First-principles data

amorphous In-Ga-Zn oxide (In:Ga:Zn = 1:4:1), O atom (neighbours Ga at 1.86 Å (which has 5 O), Ga at 1.89 Å (5 O), In at 2.11 Å (5 O)), defect-free, quenched sample 7, 1 eV broadening, energy scale calibrated to ZnO's measured peak; r2SCAN with half a core hole (remark: not checked against measurements; a learned potential made the glass); O K-edge σ_abs at peak 1 of 2 1.27 Mb; σ_abs at O K-edge peak 2 of 2 0.85 Mb
monoclinic HfO2 [P21/c], In on Hf's site next to Nb on Hf's site, charge 0, atom: O with 1 Nb at 1.88 Å, 1 Hf at 2.13 Å and 1 In at 2.31 Å, 1.9 Å from the defect; r2SCAN ΔSCF (remark: such values missed their lab check); O 1s core-level shift relative to the same site in the perfect crystal 0.27 eV; O 1s binding energy minus its site-averaged value in the defect-free lattice 0.03 eV; initial-state component of the oxygen 1s XPS chemical shift, referenced to the same crystallographic site in the defect-free host 0.64 eV; final-state contribution to the O 1s core-level shift relative to the same site in the perfect crystal -0.37 eV
gallium(III) arsenide, defect pair of a C substitutional on As and antisite Ga on the As sublattice, charge +1, Cs symmetry, local vibrational mode: the 3rd highest of 3, mainly a stretch of Ga-C; PBEsol at r2SCAN's lattice (remark: the structure may be metastable in r2SCAN; the ground state's spin is unsure); harmonic vibrational frequency (64-site supercell, single k-point) 555 cm^-1
amorphous InGaO_x (In/Ga = 1/5), Ga atom (bonded to 5 O; 3.06 Å from the defect) at interstitial H (charge -1; as a hydroxyl; nearest metals Ga at 2.2 Å, In at 2.6 Å, Ga at 2.8 Å, Ga at 2.8 Å and Ga at 3.1 Å); r²SCAN (remark: not checked against measurements; a learned potential made the glass; metals trap two of the electrons, and in HSE06 such forms are almost never as stable as charge +1; includes a lasting rearrangement of the glass; without the cell's charged background, about 0.2 eV higher per unit of positive charge; with the core hole its sign may differ); ΔEB(Ga 1s, initial state) with respect to the pristine-film Ga average 0.21 eV; initial-state Ga 1s core-level shift (CLS) from the same atom's binding energy in the pristine structure 0.21 eV
cleavage of hydrogen from surface-bound CH3CHCH2, with CH3CHCH and H both staying adsorbed, on Ni2Al3(10-11) terminated by aluminum; harmonic transition-state theory on rev-vdW-DF2 (remark: this method missed its lab check on barriers); base-10 logarithm of the forward reaction rate constant in s⁻¹ at 200 °C 1.3; base-10 logarithm of the forward reaction rate constant in s⁻¹ at 300 °C 3.4; base-10 logarithm of the forward reaction rate constant in s⁻¹ at 400 °C 5.0; log10 kb (s⁻¹ per site, unit coverages) at 300 °C 5.7; log10 of the probability of reaction per surface impingement from the gas at 300 °C -0.6
bare Mo(110), band of the skeletal bend at Si bonded to three C and three Mo (mixed with the Mo-C stretch of CH3 bonded to Mo and Si; symmetric Mo-Si stretch of Si bonded to three C and three Mo; one mode per cell) at the reacting site after the step SiMe3(NMe2) → SiMe3* + NMe2*, 1.1 nm² cell; r2SCAN+rVV10 (remark: such values missed their lab check in r2SCAN+rVV10; the product may have lower forms); harmonic vibrational frequency 334 cm^-1; harmonic freq. (deuterated, H → D) 294 cm^-1
amorphous mixed oxide of indium, gallium and zinc in the atomic proportions 10:1:1, O atom (of a hydroxyl; neighbours In at 2.16 Å (which has 5 O), In at 2.29 Å (6 O), In at 2.46 Å (6 O); H at 0.972 Å; 0.97 Å from the defect) at interstitial H (charge +1; as a hydroxyl; nearest metals In at 2.7 Å, In at 2.7 Å, In at 2.7 Å, In at 3.2 Å and In at 3.2 Å); HSE06 on r2SCAN geometries (remark: such values missed their lab check; a learned potential made the glass; the structure isn't a minimum in HSE06); ¹⁷O quadrupole coupling C_Q (eQV_zz/h) -6.38 MHz; quadrupole asymmetry parameter η 0.11
aluminium nitride, defect pair of a Ca substitutional on Al and a Mg substitutional on Al, charge 0, spin 1, about Cs symmetry, nucleus: Al with 4 N at 1.87 to 1.88 Å, 4.86 Å from the atom with the most spin, mean of 2 alike; PBEsol on HSE06 geometries (remark: the ground state is unsure; the isotropic part lacks core polarization); isotropic ²⁷Al HFCC -10.2 MHz; b(²⁷Al) = (A∥ − A_iso)/2 0.33 MHz
near-interface Ga dangling bond backed by three N, SiO2 on the polar faces of Al0.25Ga0.75N, 0.6 Å into the Al0.25Ga0.75N from interface 1, the metal face, (0001), of Al0.25Ga0.75N against SiO2, total charge 0, reaction: Ga-H + H′2 → Ga-H′ + HH′; RPBE (remark: one path at one site in one model; not checked against measurements); energy of the final state relative to the initial state 0.00 eV
interstitial H in amorphous In-Sn-Zn oxide (In:Sn:Zn = 4:1:1), mean over O sites bonded to 2 In + 1 Sn + 1 Zn; r²SCAN (remark: a learned potential made the glass; not checked against measurements); ΔE vs the average O site for the +1 charge state 0.17 eV
product complex (PC) for TiH2Cl2 + H2 → TiH3Cl + HCl (protolysis, gas phase), spin singlet; ωB97M-V//ωB97X-D3(BJ) (remark: not checked against measurements); enthalpy at 298 K with respect to the infinitely separated reactants 166.0 kJ mol⁻¹
cuprite dicopper oxide, defect pair of a Zn substitutional on Cu and a vacant Cu site, charge 0, atom: Cu with 2 O at 1.85 to 1.86 Å, 2.7 Å from the defect; r2SCAN ΔSCF (remark: such values missed their lab check, which had only other elements); binding-energy shift of the Cu 2p photoemission peak from its position in the defect-free material 0.15 eV; initial-state Cu 2p binding-energy shift with respect to the pristine crystal 0.15 eV; ΔEB(Cu 2p) due to final-state effects (vs. the pristine host) 0.00 eV
rutile germanium oxide [No. 136], Os substitutional on Ge, net magnetization 3 μB (q = +1), 2 μB (q = 0); r²SCAN (remark: the spin is unsure; such energies were too low in their lab check); vertical photoluminescence energy for electron capture at charge +1 0.88 eV; vertical photoionization energy for electron emission from charge state 0 2.20 eV; Eem for hole capture at q = 0 (vertical, if radiative) 0.30 eV; vertical optical ionization energy, hole to the valence band, initial charge state +1 1.63 eV
M-phase (P21/c) ZrO2 (001) film with 6 layers of metal ions and vacuum on both sides, 2×1 cell, bare faces, 1 aluminum in place of zirconium and 1 fluorine in place of oxygen per 54 Å² cell, dopants in the middle layers; LDA on r2SCAN+rVV10 geometries (remark: not checked against measurements); dopant solution energy per Al atom, referenced to α-Al2O3 and HF consumed and monoclinic ZrO2 and H2O released 0.292 eV per Al; magnitude of the dopant-induced change in the vacuum potential step across the slab 0.11 eV
4H-SiC [P63mc], C on Si's site next to F on C's site, on the hexagonal site of Si and the quasi-cubic site of C, net spin 1 μB at charge +2 and 0 μB at charge +1; HSE06 (remark: may be a broken-symmetry spin state); generalised configuration coordinate offset ΔQ between the +2 and +1 charge states 3.22 amu^½ Å; maximum displacement of any atom between the q = +2 and q = +1 geometries 0.64 Å
Nb(110) surface carrying 4.3 adsorbed oxygen atoms per nm², with no termination before adsorption, removal of one surface atom as Nb(g), A = 0.92 nm² per surface cell; rev-vdW-DF2//r2SCAN+rVV10 (remark: not checked against measurements; an upper bound); removal energy at the easiest site found, with any ligands taken from the surface 7.99 eV
SiO2 layer on the (110) surface of silicon, O atom (bonded to 2 Si at 1.63 to 1.65 Å with an angle of 124°; 2.6 Å from the defect's centre; 5.9 Å into the amorphous SiO2 from the interface) at an O vacancy (charge 0; 3.4 Å into the amorphous SiO2 from the interface) in a stack; HSE06 (remark: one small model of the interface); oxygen partial atomic charge (IAO scheme, ground state) -0.92 e
a shorted capacitor of polar (Pca21) HfO2 (001) between RuAl(110) electrodes, 8 cation planes thick, CsCl-type RuAl strained to fit the film, abrupt single-domain model, polarization counted from cubic fluorite; TASK on r2SCAN+rVV10 geometries (remark: not checked against measurements); out-of-plane internal field E_int in the film (positive if parallel to the polarization) 4.0 MV/cm
bare tetragonal SrTiO3(001), TiO2-ended, ordered monolayer of the phosphonic acid C4H11O3P (R-PO(OH)2 → RPO3H* + H*, R = butyl, H* on a surface anion), 3.3 molecules per nm², 1 per cell; r2SCAN+rVV10 on rev-vdW-DF2 geometries (remark: not checked against measurements); average reaction energy per adsorbate (uncoated surface and gas as reference, negative = favourable) -3.73 eV
(100) facet of LiF, reaction Li(CF3COO)* → Li vacancy + Li(CF3COO)(g) at a top Li atom (originally bonded to 5 F), A = 1.18 nm² per surface cell; r2SCAN+rVV10 (remark: not checked against measurements); energy to desorb the etch product 3.27 eV
stibnite antimony(III) sulfide, Au substitutional on Sb, Wyckoff position 4c, 6-fold coordinated by S, mean distance 2.84 Å, elemental reservoirs; r2SCAN+rVV10 with HSE06 band edges (remark: not checked against measurements); defect formation energy at mid-gap 1.28 eV; ground-state defect charge for EF − EV = Eg/2 -2 e
single W adatom on the Al(111) surface alloy with 25 at.% Ag in the outermost layer; RPBE (remark: the same calculation in r2SCAN+rVV10 missed its lab check on metal adatoms; the adatom is metastable, as it's lower once it enters or rearranges the surface; functionals disagree on its spin; the added element's arrangement is assumed); adsorption energy relative to the free atom (negative = bound) -3.164 eV
AlIr [No. 221], randomly located nitrogen interstitial defects (N_i), concentration of 11.8 per 100 lattice sites, starting from the MLIP-selected site, no lattice vibrations, isotropic average; LDA + Kubo-Greenwood on PBEsol geometries (remark: not checked against measurements; spin-orbit coupling, which is left out, would probably raise it; the interstitials may not be on their most stable site; another site could change it twofold or more; many interstitials left their starting site); residual electrical resistivity 191 μΩ cm; specific residual resistivity of the defects ρ0/c 16 μΩ cm per % of sites
hafnium zirconate [No. 7], defect pair of an Al substitutional on Zr and a La substitutional on Zr, polar orthorhombic phase, Hf and Zr in alternate (001) planes, charge -1, spin 1/2, about C1 symmetry, nucleus: Al with 4 O at 1.82 to 1.87 Å, part of the defect, 2.82 Å from the atom with the most spin; DD-PBE0 on HSE06 geometries (remark: this charge is never the stable one; the isotropic part lacks core polarization); isotropic ²⁷Al HFCC -11.2 MHz; b(²⁷Al) = (A∥ − A_iso)/2 0.80 MHz
Si(111), with one F on each top Si atom, after adsorbing 1.7 F per nm², removal of one surface atom as SiF4(g), 1.15 nm² cell; HSE06//r2SCAN+rVV10 (remark: not checked against measurements; a rebuilt layer, which a real surface needn't reach; an upper bound); removal energy at the easiest site found, with any ligands taken from the surface 1.41 eV
CF3C(O)O on Rh(100); rev-vdW-DF2; total net Bader charge summed over the adsorbate atoms -0.58 e; change in work function due to adsorption of one adsorbate per 1.16 nm² 0.34 eV; ω_max of the adsorbate (harmonic) 1536 cm^-1
O vacancy filled by one H in amorphous In-W-Zn oxide, In:W:Zn atomic ratio 3:1:2; HISS (remark: a learned potential made the glass; not checked against measurements); σ over sites of the H insertion energy per atom, from H2 gas into the vacancy, empty charge state 0, filled charge state +1, EF = CBM 0.30 eV; σ over sites of the H insertion energy per atom, from H2 gas into the vacancy, empty charge state +2, filled charge state +1, EF = CBM 0.63 eV
amorphous mixed oxide of indium, gallium and zinc in the atomic proportions 3:2:1, In atom (bonded to 5 O; 3.59 Å from the defect) at interstitial H (charge -1; as a hydroxyl; nearest metals Ga at 2.3 Å, In at 2.3 Å, In at 2.6 Å, In at 2.9 Å and Ga at 2.9 Å); HSE06 on r2SCAN geometries (remark: such values missed their lab check, which had only other elements; a learned potential made the glass; it may ionize in a larger cell; metals trap two of the electrons, and in HSE06 such forms are almost never as stable as charge +1); ¹¹⁵In nuclear quadrupole coupling constant (C_Q) 164 MHz
electron-induced heterolytic dissociation Cr(CO)5(OH2) → Cr(CO)4(OH2)⁻ + CO⁺ in the gas phase; r2SCAN-D4//ωB97X-D3(BJ) (remark: not checked against measurements); 0 K thermochemical limit for the reaction 13.94 eV
cobalt disilicide [No. 225], interstitial Zn; RPBE on r2SCAN geometries (remark: not checked against measurements; it pushes an atom of Co off its site); heat of solution of Zn from bulk zinc 1.60 eV
2H-tungsten disulphide [No. 194], defect pair of a N substitutional on S and a vacant W site, 2H polytype, at the measured lattice, charge 0, Cs symmetry, local vibrational mode: the highest of 2; r²SCAN; harmonic frequency 675 cm^-1; harmonic vibrational frequency with the defect's ¹⁴N replaced by ¹⁵N 657 cm^-1; harmonic frequency with ³⁴S substituted for ³²S at a site 1.81 Å from the defect's N 672 cm^-1
antiparallel bilayer CdI2-type PbBr2, sliding AbC AcB → AbC BaC, stacking notation starts at the bottom, capitals mark anions; LDA (remark: the same calculation in r2SCAN+rVV10 missed its lab check); shear domain wall thickness in the FK model 1.99 nm